Compound; Space group; Case; Functional; Surface energy σ [J/m2]
In6TeO12; R-3; (10-11) surface, ending in InO2 over In; DFT (r2SCAN); 1.3
BaRh2Si2(110) surface; #14; top layer Ba, then BaSi; DFT (r2SCAN); 1.0
MoNi4; I4/m; (121) surface, ending in MoNi4 over MoNi4; DFT (r2SCAN); 2.5
Zr3GeN; Cmcm; (130) surface, ending in Ge over Zr; DFT (r2SCAN); 1.6